Formula & Symmetry & Case & Functional & Remark & Result \\
\hline
a-HfO₂ surface (6.7 OH·nm⁻²) in the final state of MoF₆ → MoF₅* + F* (whose relaxed geometry includes transfer of one O from the surface to Mo) & - & reaction MoOF5* + H2 → MoHOF4* + HF, lateral cell area: 1.19 nm² & rev-vdW-DF2//r²SCAN+rVV10 & not checked against measurements; a higher saddle may lie on the way; an unconfirmed saddle; one patch of a glass that a learned potential made; the precursor's own reaction is doubtful & activation barrier (from the adsorbed state) 1.33 eV; transition-state energy (relative to the separated reactants) 1.27 eV \\
TiN(111), with a full layer of O in the places of the next N, after adsorbing 19.4 F per nm² & - & 0.93 nm² cell & r²SCAN+rVV10 & a rebuilt layer, which a real surface needn't reach & mean Bader charge before the modification (lifted surface Ti bonded to 3 F of the added atoms) 2.09 e; mean Bader charge after the modification (lifted surface Ti bonded to 3 F of the added atoms) 2.41 e; mean length of the intact back bonds to O before the modification (lifted surface Ti bonded to 3 F of the added atoms) 1.957 Å; mean length of the intact back bonds to O after the modification (lifted surface Ti bonded to 3 F of the added atoms) 1.939 Å \\
VRh3 & Pm-3m & r2SCAN structure & DFT-HSE06 & - & mean Fermi velocity 7.19 ×10⁵ m/s \\
gaseous CoCl2(OMe2)⁺ & - & cation of: dichloro(dimethyl ether)cobalt & ωB97M-V//ωB97X-D3(BJ) & - & ground-state spin multiplicity 5 \\
diamond cubic Si & No. 227 & substitutional antimony & DFT-HSE06 & a further charge may be stable; this method missed its lab check & highest stable charge 1 e; lowest stable charge 0.00 e \\
HfO₂ (polar orthorhombic, No. 29) doped with In and Nb on 12.5% and 12.5% of the cation sites respectively & - & fully relaxed at zero stress, one Hf₂₄In₄Nb₄O₆₄ special quasirandom structure, uniform switching path that exchanges the polar and spacer layers & r²SCAN+rVV10 & - & mean travel of the anions relative to the cations 0.569 Å; effective charge of an anion over its travel -1.95 e \\
amorphous In-Ga oxide (In:Ga = 1:1) & - & In atom (bonded to 6 O; 3.69 Å from the defect) at interstitial H (charge -1; as H on metal; nearest metals Ga at 1.5 Å, In at 1.9 Å, In at 3.1 Å, Ga at 3.2 Å and Ga at 3.2 Å) & DFT-r2SCAN & not checked against measurements; a learned potential made the glass; usually not the lowest form at this charge; without the cell's charged background, about 0.2 eV higher per unit of positive charge; with the core hole its sign may differ & initial-state In 1s binding-energy shift (relative to its element's mean in the defect-free film) -0.27 eV; initial-state In 1s binding-energy shift (relative to the same atom without the defect) -0.10 eV \\
clean Cu(111) surface & - & reaction Ru(tmm)(CO)3 → Ru(tmm)(CO)2* + CO* (Ru(tmm)(CO)3 = tricarbonyl(trimethylenemethane)ruthenium) at a full inhibitor layer of 2,2,6,6-tetramethyl-3,5-heptanedione (enol) (bound by Hthd → C11H19O2* + ½ H2; 1.3 per nm²), less one molecule per cell,, lateral cell area: 1.48 nm² & r²SCAN+rVV10 & not checked against measurements; an unconfirmed saddle; the inhibitors move aside, over an unknown barrier & transition-state energy (relative to the separated reactants) -0.83 eV; activation barrier (from the adsorbed state) 0.42 eV; shift of the transition-state energy by the inhibitor (inhibited less uninhibited surface, each at its best site) -0.08 eV \\
Ru & P63/mmc & free-standing 2.99 nm thick (0001) film, 14 atomic layers, with 7.9 O atoms/nm² adsorbed in an ordered layer on the top face, 300 K, current along [1-100] & RPBE on rescaled r²SCAN geometries & not checked against measurements; a slightly lower magnetic state may exist & ballistic conductance per width (Fermi level shifted by -0.2 eV) 50.4 G₀/nm; ballistic conductance per width (Fermi level shifted by -0.1 eV) 50.1 G₀/nm; ballistic conductance per width (Fermi level shifted by +0.1 eV) 51.7 G₀/nm; ballistic conductance per width (Fermi level shifted by +0.2 eV) 52.3 G₀/nm \\
gas-phase dissociation AlMe2(OiPr)⁻ → AlMe2⁻ + OiPr & - & - & ωB97M-V//ωB97X-D3(BJ) & not checked against measurements; the ion is at best metastable & dissociation energy at 0 K 4.03 eV \\
CH₃CH₂OH* → CH₃CHOH* + H* on Rh(111) already carrying 9.9 × 10¹⁴ CO/cm² & - & simulation cell of 1.01 nm² in the surface plane & r²SCAN+rVV10//rev-vdW-DF2 & the same calculation in rev-vdW-DF2 missed its lab check on clean surfaces' barriers; includes a transfer of charge that depends on the cell, and is probably overstated; the barrier may be too high, as the path starts above the reactants' lowest state; the barrier may be too low, as DFT didn't follow the whole path; the slab's lower magnetic state isn't used & reverse activation barrier from the separately adsorbed products 0.62 eV \\
Ir & No. 225 & P trapped at a vacancy, vacancy creation plus P insertion beside 12 Ir, PH₃ dissociating to supply P and give off H₂ & PBEsol on rescaled r²SCAN geometries & not checked against measurements & solution energy (without zero-point energy) 0.97 eV; solution energy (with zero-point energy from r2SCAN) 0.77 eV \\
amorphous SiO₂ with 4.1 OH/nm² & - & reaction O-[C5H13O2Si]* + Hf(NMe2)4 → O-Hf(NMe2)3* + [C5H13O2Si]NMe2 (Hf(NMe2)4 = tetrakis(dimethylamido)hafnium) at a full inhibitor layer of trimethoxy(propyl)silane (bound by Si(nPr)(OMe)3 + H* → SiC5H13O2* + CH4O; 2.8 per nm²), less one molecule per cell,, lateral cell area: 1.45 nm² & HSE06-D3(BJ)//r²SCAN+rVV10 & not checked against measurements; an unconfirmed saddle; one patch of a glass that a learned potential made; the slab has a lower form & transition-state energy (relative to the separated reactants) 1.46 eV; activation barrier (from the adsorbed state) 2.33 eV \\
low-density non-crystalline InGaZnO₄ (mass density 5.24 g/cm³) & - & Zn atom (bonded to 5 O; 3.26 Å from the defect) at an O vacancy holding one H (charge +1; as H on metal; the missing O was bonded to 2 Ga and 2 Zn; nearest metals Ga at 1.8 Å, Ga at 1.9 Å, Zn at 2.6 Å, Zn at 3.3 Å and Zn at 3.6 Å) & LAK on r²SCAN geometries & such values missed their lab check; a learned potential made the glass & quadrupole coupling C_Q of ⁶⁷Zn 10.0 MHz \\
gas-phase dissociative electron attachment e⁻ + GeH(NMe2)2 → Ge(NMe2)2⁻ + H & - & - & B2GP-PLYP-D3(BJ)//ωB97X-D3(BJ) & not checked against measurements & thermochemical threshold energy at 0 K 1.24 eV \\
pair of neutral Cr and Cu atoms in vacuum & - & lowest-energy state found, with respect to the isolated atoms & scalar-relativistic LDA & not checked against measurements & interaction energy (0.25 Å apart) 7542.2 eV; interaction energy (0.3 Å apart) 4862.8 eV; interaction energy (0.35 Å apart) 3312.1 eV; interaction energy (0.4 Å apart) 2354.7 eV; interaction energy (0.45 Å apart) 1638.8 eV; interaction energy (0.5 Å apart) 1144.5 eV \\
tetragonal (P42/nmc) ZrO2 with Al on 6.25% of the cation sites and V on 6.25% of the cation sites & - & stress-free, one quasi-random Zr28Al2V2O64 cell & DFT-HSE06 & not checked against measurements; the tetragonal cell is distorted, and is tetragonal only on average & shortest edge of the pseudocubic cell 5.060 Å; middle edge of the pseudocubic cell 5.075 Å; longest edge of the pseudocubic cell 5.218 Å \\
amorphous In₂O₃ & - & In atom (with a share of the trapped electrons; neighbours O at 2.10, 2.16 and 2.19 Å; nearest metal In at 2.85 Å; 3.41 Å from the defect) at interstitial H (charge -1; as a hydroxyl; nearest metals In at 2.7 Å, In at 2.8 Å, In at 2.9 Å, In at 3.0 Å and In at 3.1 Å) & HSE06 ΔSCF on r²SCAN geometries & not checked against measurements; a learned potential made the glass; it may ionize in a larger cell; metals trap two of the electrons, and in HSE06 such forms are almost never as stable as charge +1; without the cell's charged background, about 0.2 eV higher per unit of positive charge & core-level In 3d binding-energy shift (relative to its element's mean in the defect-free film) -0.25 eV \\
NH₃* → NH₂* + H* on Mo(110) already carrying 1.7 × 10¹⁴ C₆H₆/cm² & - & simulation cell of 1.75 nm² in the surface plane & RPBE//rev-vdW-DF2 & not checked against measurements & reaction energy (each species adsorbed separately) -0.78 eV \\
SiZr₂ & No. 140 & - & r²SCAN + Boltzmann transport with electron-phonon scattering & this method missed its lab check & phonon-limited resistivity at 295 K (along a) 30.9 μΩ cm; phonon-limited resistivity at 295 K (along c) 11.9 μΩ cm; phonon-limited resistivity at 295 K (from the conductivity's mean over directions) 20.1 μΩ cm; electron mean free path at 295 K, as ρλ over the phonon-limited resistivity 9.44 nm \\
two adjacent Se vacancies across the layer in suspended single-layer 1T-ZrSe₂ & - & - & rev-vdW-DF2 & depends on the cell's size; the same atoms are lower as another defect; its spin or shape changed in this method; not checked against measurements & formation energy when neutral (from solid Se) 5.11 eV; formation energy when neutral (Zr-rich) 1.21 eV; formation energy when neutral (Se-rich) 5.11 eV \\
amorphous Si₃N₄ surface with 4.3 NH₂ nm⁻² and 4.3 NH nm⁻² & - & reaction [C5H8O2]H* + RuO4 → [C5H8O2]ORuO2(OH)* at a full inhibitor layer of pivalic acid (bound by tBuCOOH + NH2* → C5H9O2* + NH3; 3.4 per nm²), 1.16 nm² supercell, gas pressure 10 Pa & transition-state theory on r²SCAN+rVV10 & not checked against measurements; an unconfirmed saddle; its edge-sharing tetrahedra may be unusually reactive; its electronic state is in doubt; one patch of a glass that a learned potential made; the slab has a lower form; with estimated vibrations & log10 of the net rate per site in s⁻¹, ignoring competing reactions (150 °C) -9.9; log10 of the net rate per site in s⁻¹, ignoring competing reactions (250 °C) -7.9; log10 of the net rate per site in s⁻¹, ignoring competing reactions (350 °C) -6.5 \\
intermediate of the aqueous Sn(OH)₃-OSn(OH)₃ + H₂PO₄⁻ reaction (Sn–O cleavage, SnO₂ cluster model) & - & 3 further explicit waters, etchant at 1 mol/L, a path on which the metal first binds the new group; at this point: with the bond whole and a new group other than water on the metal & ωB97M-V/SMD//B3LYP-D4 & - & Sn-O Wiberg bond order (bond to the leaving group) 0.37; intrinsic atomic orbital charge on the central Sn 1.95 e; intrinsic atomic orbital charge on the leaving O -0.85 e \\
polar orthorhombic Pca21 phase of HfO₂ in which aluminum replaces 6.25% of the cations, filling consecutive cation planes normal to c one at a time, and 1.56% of the oxygen atoms are removed for charge balance & - & unstrained Hf₃₀Al₂O₆₃ supercell & r²SCAN+rVV10 & not checked against measurements & computed band gap (counting any defect levels) 4.67 eV \\